Simulation summary

formula  symmetry  case  theory  remark  surface energy [J/m2]  measured
monoclinic yttria(100) slab  -  t_film = 11.3 Å  PBEsol  -  1.23  Y2O3 (monoclinic, C2/m): mean surface energy 2.78 J/m² (surface enthalpy)
ruthenium vanadium oxide (RuVO4)  Cmmm, No. 65  (010)-oriented surface, t_film = 9.9 Å  PBEsol  -  1.03  -
ordered Sn0.5Ge0.5O2(001) slab  P21/c, No. 14  t_film = 9.9 Å  rigid-ion Morse (force field)  -  2.06  -
Pd-Ag compound Pd3Ag  I4/mmm, No. 139  (100)-oriented surface, t_film = 7.8 Å  PBE  doubtful: it includes the strain energy of another functional's geometry  1.40  -
D022 TaPd3(100) slab  -  t_film = 3.9 Å  PBE  -  1.96  -
Fe-Co-Pd compound FeCoPd  I4mm, No. 107  (100)-oriented surface, t_film = 7.0 Å  AM05  doubtful: it includes the strain energy of another functional's geometry  2.43  -
ordered In0.5Ga0.5As(11-20) slab  P3m1, No. 156  t_film = 4.1 Å  PET-OMat-S (machine-learned potential)  -  0.35  -
GaSe (gallium(II) selenide)  P63/mmc, No. 194  (10-10)-oriented surface, t_film = 13.1 Å  PBEsol  doubtful: it includes the strain energy of another functional's geometry  0.43  -